DFT results

We ran HSE on a calcium-for-aluminum substitution paired with hydrogen at an interstitial site (Ca_Al–H_i) in alpha-Al2O3 (charge +1, spin 1/2, about C1 symmetry, nucleus: O with 4 Al at 1.87 to 2.24 Å and 1 O at 2.10 Å, with the most spin) and found that its principal ¹⁷O hyperfine value (smallest in size) is 27.1 MHz, its principal ¹⁷O hyperfine value (middle in size) is 27.4 MHz, its principal ¹⁷O hyperfine value (largest in size) is -242 MHz and its core-polarization part of the isotropic ¹⁷O hyperfine coupling is 75.6 MHz.

We ran HSE on N on O's site next to Ti on Hf's site in monoclinic HfO2 [P21/c] (charge 0, spin 1/2, on the O site with 3 Hf at a mean 2.08 Å, about C1 symmetry, nucleus: O with 1 Ti at 1.87 Å and 2 Hf at 2.12 to 2.19 Å, 2.65 Å from the atom with the most spin) (remark: this charge is never the stable one) and found that its principal ¹⁷O hyperfine value (smallest in size) is -3.88 MHz, its principal ¹⁷O hyperfine value (middle in size) is -4.53 MHz, its principal ¹⁷O hyperfine value (largest in size) is -32.8 MHz and its core-polarization part of the isotropic ¹⁷O hyperfine coupling is 8.10 MHz.